DFT results

monoclinic HfO2, Ca_Hf–F_i, total magnetization (μB): 0 for q = -1, 1 for q = -2
functional: HSE06 hybrid DFT
remark: the same atoms are lower as another defect; a lower electronic state was found; it has rearranged away from the named sites; one charge is never the lowest (negative U); the host also self-traps holes; such barriers missed their lab check, and real ones can be far lower
classical hole capture barrier at charge -2 from the configuration coordinate diagram: 0.00 eV

α-cristobalite SiO2(101) with 4.9 single silanols per nm², etch step (*O)SiF3 + H2O(g) + H2O(g) → *OH + H2O(g) + SiF3(OH)(g) (H2O breaking the last Si-O back bond, with a second H2O as the proton's relay; once the site has reacted with 2 HF), 1.63 nm² cell
functional: r2SCAN+rVV10
remark: the saddle covers only a later part of the step
zero-point energy correction to the barrier relative to the adsorbed reactant: -0.07 eV
change in zero-point energy from the separated reactants to the transition state: 0.18 eV

bare rutile TiO2(110), ordered monolayer of the carboxylic acid C13H26O2 (R-COOH → RCOO* + H*, R = dodecyl, H* on a surface anion)
functional: rev-vdW-DF2
remark: not checked against measurements; sensitive to the slab's thickness; a small difference, which magnifies errors; at one density or more, not every molecule is bonded to the surface; at one density or more, protons moved, so the layer isn't quite the equation's product
grafting energy per additional molecule between grafting densities of 3.49 and 5.23 nm⁻² (negative = favourable): -1.8 eV

the gas-phase dissociation NbCl5(PMe3) → NbCl5 + PMe3
functional: ωB97M-V//ωB97X-D3(BJ)
remark: not checked against measurements
BDE at 0 K: 1.32 eV

gold interstitial in amorphous La2O3, Fermi level at the middle of the band gap
functional: PBEsol on r2SCAN geometries
remark: not checked against measurements; a learned potential made the glass
most stable charge state: 1 e

clean Ir(111) surface, O atom (bonded to C; O-C 1.14 Å; one of 2 alike) of intact adsorbed dicobalt hexacarbonyl tert-butylacetylene, 0.63 nm⁻² coverage
functional: RPBE ΔSCF on r2SCAN+rVV10 geometries
remark: its lab check passed, but had no case like this; partly dissociated, with a bond stretched by over 18%; at best metastable, as a reacted form is lower; a charge-transfer final state, so the main line may lie higher
O 1s core-level binding energy (CLBE, Fermi-level reference, aligned to one measured peak): 532.26 eV

amorphous In-Ga-O with In:Ga = 2:1, Ga atom (neighbours O at 1.94, 1.95, 1.98, 1.98 and 1.99 Å; H at 1.83 Å; nearest metal In at 2.86 Å; 1.83 Å from the defect) at an O vacancy holding one H (charge +1; as H on metal; the missing O was bonded to 2 In and 1 Ga; nearest metals In at 1.9 Å, Ga at 2.0 Å, In at 2.5 Å, In at 3.4 Å and In at 3.4 Å)
functional: r2SCAN meta-GGA
remark: such values missed their lab check; a learned potential made the glass
⁷¹Ga quadrupole coupling C_Q (eQV_zz/h): -7.0 MHz
asymmetry ηQ of the quadrupole coupling tensor: 0.62

perovskite CaTiO3 with 6 Sr for Ca and 6 Zr for Ti in 8 formula units, one quasi-random cell, stress-free, space group P1, pseudocubic axes a ≤ b ≤ c
functional: DFT (PBEsol)
remark: not checked against measurements
cell length a: 4.006 Å
b-axis length: 4.016 Å
c-axis lattice constant: 4.054 Å
Vf.u.: 65.24 Å^3

perovskite BaTiO3 with 2 Sr for Ba and 2 Hf for Ti in 8 formula units, one quasi-random cell, stress-free, space group Cm, pseudocubic axes a ≤ b ≤ c
functional: r2SCAN+rVV10
remark: not checked against measurements; includes local shifts around the defects
average Ti polar off-centering along a: 0.063 Å
b component of the average Ti polar displacement: 0.063 Å
average polar displacement of Ti along c: 0.163 Å

reaction Hf(CpH)(NH2)* → Hf(CpH)* + NH2* on Hf/N-terminated HfN(100)
functional: rev-vdW-DF2
Hf-N bond length in the transition state (breaking bond): 3.16 Å
ν_imag of the transition state (magnitude, slab frozen): 176 cm-1
total net Bader charge of the adsorbed species in the TS geometry: -0.62 e
zero-point energy correction to the forward activation energy: -0.01 eV

interstitial O at the (11-21)[1-100] symmetric tilt grain boundary in hcp Ti, one O atom per 0.25 nm² of boundary, pulled along its normal at 0 K with the lateral lattice held, 36-site bicrystal 5.1 Å across at its narrowest with boundaries 13 Å apart
functional: RPBE
remark: not checked against measurements; a lower structure of the boundary may exist; the cell's two boundaries interact; the boundary hardly binds this guest, so it's unlikely to reach this coverage
last normal stress before it first gives way: 15.3 GPa

gaseous Mn(OH)(acac), name: (acetylacetonato)(hydroxo)manganese
functional: ωB97X-D3(BJ)
length of the shortest bond between central Mn and ligand O: 1.855 Å
longest Mn–O distance from the central atom to a ligand: 2.024 Å
smallest angle subtended at manganese by two bonded oxygen atoms: 90 deg
maximum O-Mn-O angle: 139 deg

Be-doped AlAs (F-43m, 6.25% of Al sites substituted, 1.4×10²¹ cm⁻³), neutral dopants in a periodic supercell, undoped r2SCAN lattice parameters, without SOC
functional: TASK on r2SCAN geometries
remark: not checked against measurements
Fermi energy below the valence band edge for jellium doping of the pure host to the same hole density: 0.231 eV

amorphous In-Ga-Zn oxide (In:Ga:Zn = 3:1:2), In atom (with a share of the trapped electrons; neighbours O at 2.06, 2.09 and 2.15 Å; nearest metal In at 2.92 Å; 1.46 Å from the defect) at an O vacancy (charge 0; the missing O was bonded to 3 In and 1 Ga; nearest metals In at 1.5 Å, Ga at 1.8 Å, In at 2.3 Å, In at 2.4 Å and Zn at 3.0 Å)
functional: r2SCAN meta-GGA
remark: such values missed their lab check, which had only other elements; a learned potential made the glass; it may ionize in a larger cell
¹¹⁵In nuclear quadrupole coupling constant (C_Q): 224 MHz
asymmetry ηQ of the quadrupole coupling tensor: 0.41

bare Ni(111) surface, ordered monolayer of the amine C18H39N (R-NH2 → RNH2*, R = octadecyl), 3.85 molecules per square nanometre, with 1 in the computational cell
functional: rev-vdW-DF2
remark: this kind of calculation missed its lab check; such changes were mostly too negative
ΔΦ: -2.80 eV

reaction Al(CH3CH(CH2)CH3)2(Cp)* → Al(CH3CH(CH2)CH3)(Cp)* + CH3CH(CH2)CH3* on Al-terminated D023-ZrAl3(110)
functional: harmonic transition-state theory on r2SCAN+rVV10//rev-vdW-DF2
remark: the same calculation in rev-vdW-DF2 missed its lab check on barriers
lg(k_fwd/s⁻¹) at 200 °C: 11.9
lg(k_fwd/s⁻¹) at 300 °C: 12.0
lg(k_fwd/s⁻¹) at 400 °C: 12.1
300 °C reverse rate constant per site at unit coverages, log10(k/s⁻¹): 7.1
log10 of the reaction probability per incident gas molecule at 300 °C: 0.0

HfZrO4 (space group Pc), Ga on Hf's site next to Ta on Hf's site, polar orthorhombic phase, Hf and Zr in alternate (001) planes, charge +1, spin 1/2, about C1 symmetry, nucleus: Zr with 7 O at 2.01 to 2.35 Å, 2.35 Å from the atom with the most spin
functional: HSE06 hybrid DFT
remark: a lower, rearranged state exists; the isotropic part is numerically unsure by about 3 MHz; the isotropic part lacks core polarization
isotropic ⁹¹Zr HFCC: 5.17 MHz

H-Si(110) surface with each top Si atom singly terminated, etch step (*Si)(*SiH)SiBr2 + HBr(g) → (*SiH)SiBr3 + *SiH (HBr breaking the Si-Si back bond; once the site has reacted with 1 HBr), lateral cell size: 1.25 nm²
functional: RPBE//r2SCAN+rVV10
remark: r2SCAN+rVV10 missed its lab check on barriers; a lower path may exist
ΔE‡ relative to the adsorbed reactants: 1.75 eV
ETS (relative to separated reactants): 1.78 eV
Ea,rev: 3.78 eV

unsupported (111) nanosheet comprising 6 cationic layers of m-ZrO2 (P21/c), clean surfaces, 2 Al substituting for Zr and 1 O vacancy per 49 Å² cell, dopants in the subsurface (second) cation layer
functional: one-shot HSE06 on r2SCAN+rVV10 orbitals and geometries
remark: not checked against measurements; the k-mesh can miss a band edge
ionization energy of the surface near the dopants: 7.70 eV
ionization potential on the side away from the dopants: 7.86 eV
EA (surface nearest the dopants): 2.35 eV
EEA at the face opposite the dopant side: 2.51 eV
theoretical band gap (counting any surface states): 5.3 eV

gaseous RuCl2F2
functional: ωB97M-V//ωB97X-D3(BJ)
ground-state spin multiplicity: 5

(10-14) FeCl2, reaction Fe* + 2 Cl* + 2 pyridine(g) → Fe vacancy + FeCl2(py)2(g) (py = pyridine) at a top Fe atom (originally bonded to 5 Cl), in-plane supercell area: 1.50 nm2
functional: rev-vdW-DF2//r2SCAN+rVV10
remark: not checked against measurements; includes a rearrangement of the surface; its electronic state is in doubt; the vacancy's form may be peculiar to r2SCAN+rVV10
ΔE_overall per atom removed: -0.93 eV

RhCl(PF3)2* dissociation into RhCl(PF3)* and PF3* on H-precovered Rh(111) (12.7 H/nm²), periodic surface cell of 1.57 square nanometres
functional: harmonic transition-state theory on optB88-vdW//rev-vdW-DF2
remark: the same calculation in rev-vdW-DF2 missed its lab check on clean surfaces' barriers; the barrier may be too high, as the path starts above the reactants' lowest state; may be too fast, as any rise to the separated fragments isn't counted
lg(k_fwd/s⁻¹) at 200 °C: 5.0
lg(k_fwd/s⁻¹) at 300 °C: 6.2
lg(k_fwd/s⁻¹) at 400 °C: 7.1
log10 γ (reaction probability per gas-phase collision with the surface, no blocking by the layer, 300 °C): 0.0

amorphous In-Ga-Zn oxide (In:Ga:Zn = 3:2:1), defect-free
functional: HSE06 ΔSCF on r2SCAN geometries
remark: such values missed their lab check; a learned potential made the glass
shift in the mean O 1s − Ga 2p binding-energy difference vs. crystalline β-Ga2O3, averaged over 8 quenched samples: -0.36 eV
Δ⟨EB(O 1s) − EB(Ga 2p)⟩ relative to crystalline β-Ga2O3, minimum of 8 quenched samples: -0.41 eV
Δ(mean ΔBE O 1s − Ga 2p) vs crystalline β-Ga2O3, highest among 8 quenched samples: -0.26 eV
spread (1 SD) of the change in the mean O 1s − Ga 2p core-level binding energy separation among 8 quenched structures: 0.05 eV
shift of the mean BE(O 1s) − BE(In 3d) versus crystalline In2O3, averaged over 8 quenched samples: 0.06 eV
change in the mean O 1s − In 3d binding-energy difference relative to crystalline In2O3, lowest of 8 quenched samples: -0.04 eV

wurtzite AlN, Ga_Al–Hf_Al, charge 0, spin 1/2, about C1 symmetry, nucleus: N with 4 Al at 1.87 to 1.90 Å, 3.56 Å from the atom with the most spin
functional: r2SCAN on HSE06 geometries
integrated spin magnetization in the atom's Voronoi volume: 0.052 electrons

amorphous SiO2 with one OH group to six Si (modelled as Si36O75H6), one NO molecule, at one cell's lowest site, centred 3.14 Å from the nearest atom of the undisturbed glass, closest contact N to O 2.90 Å
functional: PBE0-D3(BJ) on r2SCAN+rVV10 geometries
remark: not checked against measurements; the glass is a bond-switching model; the search can miss sites where the gas takes an electron or reacts
solution energy (relative to the free gas, negative if bound): -0.29 eV

wz-ZnO with Y and compensating vacancies on 8.33% and 4.17% of the cation lattice sites, respectively, unstressed, one Zn42Y4O48 SQS, uniform polarity inversion across the flat-layer hexagonal state
functional: DFT-LDA
remark: the same calculation in r2SCAN+rVV10 missed its lab check; real films switch at far lower fields
ideal coercive field from the steepest point of the switching energy profile, forward: 16.6 MV/cm
theoretical intrinsic coercivity from the steepest slope of the polarization-reversal path, backward: 18.1 MV/cm

zinc blende Zn0.67Mg0.33O with La on 8.33% of the cation sites and compensating vacancies on 4.17% of the cation sites, stress-free, one quasi-random Zn26Mg16La4O48 cell
functional: r2SCAN+rVV10
effective coordination of O atoms: 3.6
average first-shell bond length of O: 1.977 Å

4H-SiC (space group P63mc), F_C–V_C, one C(h) and one C(k) site, total magnetic moment 0 μB in charge state +1 and 1 μB in charge state 0, metastable configuration for charge 0
functional: DD-r2SCAN
remark: it has rearranged away from the named sites; from an extrapolated curve; such barriers missed their lab check, and real ones can be far lower
classical electron trapping barrier from configuration-coordinate potential energy curves, defect charge +1 before capture: 0.18 eV

trigonal HfS2 (space group P-3m1), (10-10) facet, 1T, 15.7 Å slab relaxed in the 1×1 in-plane cell, split between atomic planes 1.05 Å apart, S on both outer faces, the Hf atom 1.29 Å deeper than the outermost atom
functional: r2SCAN+rVV10
remark: may depend on the slab's thickness
outward displacement from the ideal bulk position: -0.07 Å
in-plane displacement from the bulk position: 0.32 Å
net Bader charge: 2.14 e
shortest Hf-S interatomic distance: 2.426 Å

Sn(OH)3-NHSn(OH)3 + OH⁻ reaction in water (Sn–N cleavage, cluster model of an oxidized Sn nitride surface), explicit solvation by 3 extra waters, 1 molar etchant, hydrolytic mechanism
functional: PBE0-D3(BJ)/SMD//B3LYP-D4
remark: this method missed its lab check; the change with temperature is unreliable; the metal has fewer neighbors than in many solids, so may react far more easily than its film; the metal may hold too few waters; ωB97M-V's barriers on metals are below measured ones; forms with a further bridge, which can be much lower, were left out
log₁₀(k_TST/s⁻¹) per bond (80 °C, [etchant] = 1 M): 3.7

halite-structure MgO with 2 Y at Mg sites plus 1 Mg vacancy, 16 formula units per cell, stress-free C2 structure, lowest-energy arrangement identified
functional: DFT (PBEsol)
remark: not checked against measurements
lowest optical phonon frequency ω(Γ) for the 31-atom cell with no LO-TO correction: 141 cm-1
frequency of the highest zone-center optical mode (31 atoms per cell, no LO/TO splitting): 644 cm-1

O vacancy near the interface between amorphous Al2O3 and bixbyite In2O3(001), Al2O3 on top, 0.1 Å into the bixbyite In2O3 from interface 2, at a site bonded to 1 Al + 2 In
functional: HSE06 hybrid DFT
remark: one site in one model; this method missed its lab check
isotropic In-115 hyperfine coupling constant of the atom with the largest spin density, charge state +1: 2061.8 MHz